DFT results

MnKHP$_3$O$_{10}$ (C2/c)
functional: r²SCAN+U
principal component of the electric field gradient at the potassium site: 2.47 ×10²¹ V/m²
EFG asymmetry parameter η at the K site: 0.17
K quadrupolar coupling magnitude: 3.60 MHz
K NQR frequency ν$_{NQR}$ (highest line): 1.81 MHz
principal component of the electric field gradient at the manganese site: -6.77 ×10²¹ V/m²
EFG asymmetry parameter η at the Mn site: 0.41

Y2NbPd9 (P4/mmm)
functional: DFT-r2SCAN
principal component of the electric field gradient at the yttrium site: 0.40 ×10²¹ V/m²
EFG asymmetry parameter η at the Y site: 0.00
principal component of the electric field gradient at the niobium site: -2.36 ×10²¹ V/m²
EFG asymmetry parameter η at the Nb site: 0.00
Nb quadrupolar coupling magnitude: 18.3 MHz
Nb NQR frequency ν$_{NQR}$ (highest line): 3.04 MHz

calcium vanadium chloride (Ca$_3$VCl$_8$) (R-3m)
functional: r²SCAN+U+rVV10
principal component of the electric field gradient at the calcium site: 1.81 ×10²¹ V/m²
EFG asymmetry parameter η at the Ca site: 0.05
Ca quadrupolar coupling magnitude: 1.79 MHz
Ca NQR frequency ν$_{NQR}$ (highest line): 0.383 MHz
principal component of the electric field gradient at the vanadium site: 0.093 ×10²¹ V/m²
EFG asymmetry parameter η at the V site: 0.01

Cu$_3$AuZn$_2$ intermetallic (C2/c)
functional: DFT-r2SCAN
principal component of the electric field gradient at the zinc site: -0.72 ×10²¹ V/m²
EFG asymmetry parameter η at the Zn site: 0.84
Zn quadrupolar coupling magnitude: 2.13 MHz
Zn NQR frequency ν$_{NQR}$ (highest line): 0.577 MHz

Sc2MgIn3 (Cmmm)
functional: DFT-r2SCAN
principal component of the electric field gradient at the scandium site: 0.38 ×10²¹ V/m²
EFG asymmetry parameter η at the Sc site: 0.19
Sc quadrupolar coupling magnitude: 2.03 MHz
Sc NQR frequency ν$_{NQR}$ (highest line): 0.433 MHz
principal component of the electric field gradient at the magnesium site: 1.05 ×10²¹ V/m²
EFG asymmetry parameter η at the Mg site: 0.82

BiBaSbO$_6$ (P-31c)
functional: DFT-r2SCAN
principal component of the electric field gradient at the barium site: -8.50 ×10²¹ V/m²
EFG asymmetry parameter η at the Ba site: 0.00
Ba quadrupolar coupling magnitude: 48.5 MHz
Ba NQR frequency ν$_{NQR}$ (highest line): 24.3 MHz
principal component of the electric field gradient at the bismuth site: 11.9 ×10²¹ V/m²
EFG asymmetry parameter η at the Bi site: 0.00

francium potassium lanthanum chloride (Fr$_2$KLaCl$_6$) (Fm-3m)
functional: r²SCAN+rVV10
principal component of the electric field gradient at the francium site: 0.00 ×10²¹ V/m²
principal component of the electric field gradient at the potassium site: 0.00 ×10²¹ V/m²
principal component of the electric field gradient at the lanthanum site: 0.00 ×10²¹ V/m²
principal component of the electric field gradient at the chlorine site: 0.41 ×10²¹ V/m²
EFG asymmetry parameter η at the Cl site: 0.00
Cl quadrupolar coupling magnitude: 0.815 MHz

ZrNiIr intermetallic (P6$_3$/mmc)
functional: DFT-r2SCAN
principal component of the electric field gradient at the zirconium site: 3.48 ×10²¹ V/m²
EFG asymmetry parameter η at the Zr site: 0.00
Zr quadrupolar coupling magnitude: 14.8 MHz
Zr NQR frequency ν$_{NQR}$ (highest line): 4.44 MHz
principal component of the electric field gradient at the nickel site: 3.24 ×10²¹ V/m²
EFG asymmetry parameter η at the Ni site: 0.00